DFT results

We ran r2SCAN+rVV10 on SbNSe [P2₁/c, No. 14] and found that its absolute value of the nuclear quadrupole coupling constant of nitrogen is 5.65 MHz, its highest N NQR frequency is 4.25 MHz, its zz component of the Se electric-field-gradient tensor in its principal axis system is -32.2 ×10²¹ V/m² and its Se-site field-gradient asymmetry parameter is 0.62. We ran r²SCAN on khibinskite (K₂ZrSi₂O₇) and found that its effective electron mass in the b direction is 1.3 m₀, its electron effective mass along a direction 3° from [100] is 2.2 m₀ and its electron effective mass at 3° from c* is 4.9 m₀.